Calculated properties

When rhombohedral CuI (copper iodide) (#160) is calculated with LDA, the calculated band gap is 1.63 eV. In the lab, CuI (γ, zincblende, F-43m) shows a band gap of 3.12 eV (direct).

We ran B3LYP on cubic perovskite BTO (under biaxial strain of -1% in the (001) plane) and found that its calculated band gap is 3.32 eV. Measurements on unstrained BaTiO3 (Pm-3m) find a band gap of 3.41 eV (thermal gap from high-temperature equilibrium conductivity (above 600 C), conductivity minimum vs PO2).

We ran PBE on rhombohedral Hf3Sn3N8 (#166) (under biaxial strain of -1% in the (11-20) plane) and found that its calculated band gap is 0.16 eV.

When tetragonal HfZrO4 (HZO) (#115) (+3% [110] uniaxial strain) is calculated with GW (G0W0@PBE), the calculated band gap is 5.49 eV.